| compound | case | theory | remark | result |
|---|---|---|---|---|
| gas-phase reaction Zr(NMe2)3(NEt2) → Zr(NHEt)(NMe2)3 + C2H4 | - | CCSD(T)//PBE0-D3(BJ) | not checked against measurements | H_TS − H_reactants at 298 K, single step 269.7 kJ mol⁻¹ |
| the gas-phase reaction Nb(CH3O)5 → Nb(CH3O)3(HCHO) + CH3OH | - | PBE0-D3(BJ) | the same calculation in ωB97M-V missed its lab check on main-group barriers | transition-state enthalpy relative to reactants at 298 K, one step 165.4 kJ mol⁻¹; activation entropy of an individual reaction step at 298 K and 1 bar -23 J/(mol K) |
| gas-phase CH3CH2I activation by RhCl(CO) through oxidative addition to yield Rh(C2H5)ClI(CO) | - | PBE0-D3(BJ)//ωB97X-D3(BJ) | the same calculation in ωB97M-V missed its lab check on activation energies; backside and radical paths weren't searched | activation enthalpy ΔH‡ at 298 K for the triplet pathway from isolated reactants 26.5 kJ mol⁻¹ |
| gas-phase NH3 activation by RhCl(CO) through oxidative addition to yield RhH(NH2)Cl(CO) | - | ωB97M-V//ωB97X-D3(BJ) | this method missed its lab check on activation energies | enthalpy of activation at 298 K (singlet pathway, from separated reactants) 44.5 kJ mol⁻¹ |
| WCl6 + Al(CH3)3 → W(CH3)Cl5 + Al(CH3)2Cl (gas-phase ligand exchange) | - | PW6B95-D3(BJ)//ωB97X-D3(BJ) | not checked against measurements | enthalpy of activation at 298 K (singlet pathway, from separated reactants) 44.9 kJ mol⁻¹ |
| gas-phase reaction Zn(NHMe)2 → ZnH(NHMe) + HN=CH2 | - | ωB97M-V//PBE0-D3(BJ) | not checked against measurements | H_TS − H_reactants at 298 K, single step 179.3 kJ mol⁻¹; one-step free-energy barrier, ΔG‡, at T = 298 K and p = 1 bar 183 kJ mol⁻¹; one-step free-energy barrier, ΔG‡, at T = 500 K and p = 1 bar 185 kJ mol⁻¹; one-step free-energy barrier, ΔG‡, at T = 700 K and p = 1 bar 186 kJ mol⁻¹ |
| gas-phase reaction NH3 + cyclo[OSiH2OSiH2] → NH2SiH2OSiH2OH | second reactant: a molecular model of a siloxane ring of two Si; surface modeled: silica | CCSD(T)//ωB97X-D3(BJ) | not checked against measurements | enthalpy of activation at 298 K (singlet pathway, from separated reactants) 41.7 kJ mol⁻¹ |
| the gas-phase reaction WH6 + NH3 → WH5(NH2) + H2 | - | r2SCAN-D4//PBE0-D3(BJ) | not checked against measurements; the reactants first form a complex; the barrier from the reactants' complex may be much higher | Δ‡H (one step, 298 K, from separated reactants) -15.2 kJ mol⁻¹ |
| gas-phase reaction Hf(OMe)3(OiPr) → Hf(OH)(OMe)3 + propene | - | r2SCAN-D4//PBE0-D3(BJ) | not checked against measurements | H_TS − H_reactants at 298 K, single step 243.9 kJ mol⁻¹ |
| gas-phase reaction HfCpCl3 + B(OH)(OSiH3)2 → Hf(OB(OSiH3)2)CpCl2 + HCl | second reactant: a molecular model of boron's hydroxyl; surface modeled: silica | ωB97M-V//ωB97X-D3(BJ) | not checked against measurements | enthalpy of activation at 298 K (singlet pathway, from separated reactants) 19.7 kJ mol⁻¹ |
| gas-phase reaction PEt3 + HF → PEt2F + C2H6 | - | PBE0-D3(BJ) | not checked against measurements; the barrier from the reactants' complex may be much higher | Δ‡H (one step, 298 K, from separated reactants) 238.2 kJ mol⁻¹; ΔS‡ (298 K, 1 bar), one step, relative to separated reactants -136 J/(mol K) |
| gas-phase reaction GeH3(NCO) → GeH2 + HNCO | - | ωB97M(2)//PBE0-D3(BJ) | not checked against measurements | H_TS − H_reactants at 298 K, single step 255.8 kJ mol⁻¹ |
| the gas-phase reaction SnH3(NEtMe) → SnH3(NHMe) + C2H4 | - | PBE0-D3(BJ) | not checked against measurements | H_TS − H_reactants at 298 K, single step 250.0 kJ mol⁻¹; one-step entropy change on activation at 298 K and 1 bar 0 J/(mol K) |
| gas-phase reaction AlCp3 + H2O → AlCp2(OH) + CpH | - | PBE0-D3(BJ) | not checked against measurements; the reactants first form a complex; the barrier from the reactants' complex may be much higher | Δ‡H (one step, 298 K, from separated reactants) -34.6 kJ mol⁻¹; ΔS‡ (298 K, 1 bar), one step, relative to separated reactants -173 J/(mol K) |
| gas-phase reaction W(NMe2)6 + H2O → W(NMe2)5(OH) + HNMe2 | - | ωB97M-V//PBE0-D3(BJ) | not checked against measurements; the barrier from the reactants' complex may be much higher | Δ‡H (one step, 298 K, from separated reactants) 194.0 kJ mol⁻¹; ΔG‡ (298 K, 1 bar), one step, relative to separated reactants 243 kJ mol⁻¹; ΔG‡ (500 K, 1 bar), one step, relative to separated reactants 275 kJ mol⁻¹; ΔG‡ (700 K, 1 bar), one step, relative to separated reactants 307 kJ mol⁻¹ |
| the gas-phase protolysis AlCl3 + HCOOH → Al(HCOO)Cl2 + HCl | - | r2SCAN-D4//ωB97X-D3(BJ) | the same calculation in ωB97M-V missed its lab check on activation energies | enthalpy of activation at 298 K (singlet pathway, from separated reactants) -31.4 kJ mol⁻¹ |
| gas-phase reaction Co(iPr-amd)2 → CoH(iPr-amd) + CH3CH(CH3)NC(CH3)NC(CH3)CH3 | iPr-amd: N,N'-diisopropylacetamidinate | r2SCAN-D4//PBE0-D3(BJ) | the same calculation in ωB97M-V missed its lab check on main-group barriers; the saddle lies below the separated products | transition-state enthalpy relative to reactants at 298 K, one step 141.9 kJ mol⁻¹ |
| CrO2Cl2 + Si2H6 → CrH(O)2Cl + SiH3SiH2Cl (gas-phase ligand exchange) | - | CCSD(T)//ωB97X-D3(BJ) | not checked against measurements; its basis overbinds saddles with such heavy atoms, so the barrier is probably too low | enthalpy of activation at 298 K (singlet pathway, from separated reactants) 92.1 kJ mol⁻¹ |
| gas-phase reaction GeH3(NiPr2) → GeH4 + iPrN=CMe2 | - | ωB97M-V//PBE0-D3(BJ) | not checked against measurements | H_TS − H_reactants at 298 K, single step 298.1 kJ mol⁻¹; one-step free-energy barrier, ΔG‡, at T = 298 K and p = 1 bar 301 kJ mol⁻¹; one-step free-energy barrier, ΔG‡, at T = 500 K and p = 1 bar 302 kJ mol⁻¹; one-step free-energy barrier, ΔG‡, at T = 700 K and p = 1 bar 302 kJ mol⁻¹ |
| gas-phase abstraction Ru(cymene)(chd) + H → Ru(cyclo[C(CH(CH3)2)CHCHC(CH2)CHCH])(chd) + H2 | chd: 1,3-cyclohexadiene, cymene: p-cymene | r2SCAN-D4//ωB97X-D3(BJ) | the same calculation in ωB97M-V missed its lab check on activation energies | enthalpic barrier at 298 K from infinitely separated reactants along the doublet reaction path -9.6 kJ mol⁻¹ |
| gas-phase oxidative addition Ir(MeCp) + HI → IrH(MeCp)I | - | PBE0-D3(BJ)//ωB97X-D3(BJ) | the same calculation in ωB97M-V missed its lab check on activation energies; strong spin-orbit coupling is left out | activation enthalpy ΔH‡ at 298 K for the triplet pathway from isolated reactants -108.5 kJ mol⁻¹ |
| gas-phase reaction BH2Ph → BH + C6H6 | - | PBE0-D3(BJ) | not checked against measurements | H_TS − H_reactants at 298 K, single step 407.3 kJ mol⁻¹; one-step entropy change on activation at 298 K and 1 bar 18 J/(mol K) |
| gas-phase protolysis CoCp2 + CH3OH → Co(CH3O)Cp + CpH | - | PBE0-D3(BJ)//ωB97X-D3(BJ) | the same calculation in ωB97M-V missed its lab check on activation energies; the saddle lies below the separated products | transition-state enthalpy relative to the free reactants at 298 K for the quartet pathway 58.8 kJ mol⁻¹ |
| gas-phase HCl activation by Pt(CH3)2(CO)2 through oxidative addition to yield PtH(CH3)2Cl(CO)2 | - | ωB97M-V//ωB97X-D3(BJ) | this method missed its lab check on activation energies | enthalpy of activation at 298 K (singlet pathway, from separated reactants) 168.1 kJ mol⁻¹ |